First-principles data

At the PBEsol level, Au2Te2Se (space group C2/m) (remark: doubtful: the cells may differ in a second way, such as a distortion that only some of them made, so their differences needn't come from the stated change) shows a density of states N(E) averaged over approximately EF ± 0.2 eV of 0.481 states/eV per atom.

At the MACE-MPA-0 (machine-learned potential) level, the Co-Ni-Pd compound CoNi2Pd (space group #123) (-2% biaxial strain in the (001) plane) shows a strain energy of 8.650 meV per atom and a direction-averaged in-plane stress σip (positive for tension) of -5.951 GPa.

According to PBEsol, barium lead tin oxide (BaPbSn2O6) (space group #38) has a theoretical Eg^dir of 1.544 eV.

At the HSE06 level, lanthanum cobalt carbide (LaCoC2) (space group #76) (on the lattice of LaRuC2) shows a theoretical band gap Eg of 0.40 eV.

At the HSE06 level, the Sr-Pt-Bi compound SrPt4Bi6 (space group #15) shows a theoretical band gap Eg of 0.00 eV.

According to r2SCAN+rVV10, Nb2Ni (space group P4/nmm) has an average volume per atom of 15.4 Å3/atom.

According to AM05, the Hf-Cd-Al compound Hf5Cd4Al (space group #123) has a density of states N(E) averaged over approximately EF ± 0.2 eV of 0.908 states/eV per atom.

According to rMS-RPBEl, samarium indium telluride (SmInTe2) (space group #166) (remark: doubtful: it includes the strain energy of another functional's geometry) has an enthalpy of formation of -0.90 eV/atom.

According to PET-OMat-S (machine-learned potential), TaVP2O10 (space group #99) (at 4 GPa) has an average volume per atom of 11.6 Å3/atom.

According to PBEsol, Pb4GeS2Se3 (space group #160) (remark: doubtful: the gap is so narrow that the bands may be crossed or inverted) has a theoretical band gap Eg of 0.09 eV.

At the r2SCAN+rVV10 level, CrBi3Se6S2 (space group C2/m) shows a net spin moment of 0.16 Bohr magnetons per atom.

At the LDA level, tin zinc telluride (SnZn5Te6) (space group #156) shows a theoretical band gap Eg of 0.35 eV.